PBEsol predicts that the tetragonal La2Sc2Bi2P (1 0 0) surface (I4/mmm) (t_film = 9.7 Å) has a work function of 3.29 eV.

HSEsol predicts that the Pd_Cu defect in rhombohedral Ag2CuAl2 (R3m) (1 out of 7) has a D(E) averaged from about 0.4 eV below to about 0.4 eV above E_F of 0.258 states/eV per atom.